Simulation summary

- Cd<sub>5</sub>In<sub>2</sub>Te<sub>8</sub> in I-4m2: DFT (r2SCAN) lattice thermal conductivity along the a axis at 300 K from the Boltzmann transport equation with r2SCAN 2.40 W/m-K, κ<sub>L</sub> along b at 300 K (r2SCAN, phonon BTE) 2.40 W/m-K, c-axis phonon thermal conductivity κ<sub>ph</sub> at T = 300 K (Boltzmann transport equation, r²SCAN meta-GGA) 2.89 W/m-K, thermal-conductivity-weighted median phonon mean free path at 300 K from r2SCAN BTE calculations 96.2 nm, average LTC at 300 K excluding isotope scattering, from r2SCAN Boltzmann transport calculations 2.58 W/m-K, r2SCAN BTE 4ph share of heat-carrying phonon scattering at T = 300 K 15.4 %
- lead sesquioxide in P2<sub>1</sub>/c: DFT (r2SCAN) lattice thermal conductivity along the a axis at 300 K from the Boltzmann transport equation with r2SCAN 1.80 W/m-K, κ<sub>L</sub> along b at 300 K (r2SCAN, phonon BTE) 2.16 W/m-K, c-axis phonon thermal conductivity κ<sub>ph</sub> at T = 300 K (Boltzmann transport equation, r²SCAN meta-GGA) 2.08 W/m-K, thermal-conductivity-weighted median phonon mean free path at 300 K from r2SCAN BTE calculations 17.8 nm, average LTC at 300 K excluding isotope scattering, from r2SCAN Boltzmann transport calculations 2.00 W/m-K, r2SCAN BTE 4ph share of heat-carrying phonon scattering at T = 300 K 8.5 %
- chalcopyrite CdGeP2 in I-42d: DFT (r2SCAN) lattice thermal conductivity along the a axis at 300 K from the Boltzmann transport equation with r2SCAN 13.97 W/m-K, κ<sub>L</sub> along b at 300 K (r2SCAN, phonon BTE) 13.97 W/m-K, c-axis phonon thermal conductivity κ<sub>ph</sub> at T = 300 K (Boltzmann transport equation, r²SCAN meta-GGA) 13.97 W/m-K, thermal-conductivity-weighted median phonon mean free path at 300 K from r2SCAN BTE calculations 339.4 nm, average LTC at 300 K excluding isotope scattering, from r2SCAN Boltzmann transport calculations 14.46 W/m-K, r2SCAN BTE 4ph share of heat-carrying phonon scattering at T = 300 K 12.0 %; vs experiment: thermal conductivity 11 W/(m K) (chalcopyrite, 300 K)
- RbYTe2 in P63/mmc: DFT (r2SCAN) lattice thermal conductivity along the a axis at 300 K from the Boltzmann transport equation with r2SCAN 2.80 W/m-K, κ<sub>L</sub> along b at 300 K (r2SCAN, phonon BTE) 2.80 W/m-K, c-axis phonon thermal conductivity κ<sub>ph</sub> at T = 300 K (Boltzmann transport equation, r²SCAN meta-GGA) 1.48 W/m-K, thermal-conductivity-weighted median phonon mean free path at 300 K from r2SCAN BTE calculations 14.3 nm, average LTC at 300 K excluding isotope scattering, from r2SCAN Boltzmann transport calculations 2.39 W/m-K, r2SCAN BTE 4ph share of heat-carrying phonon scattering at T = 300 K 11.3 %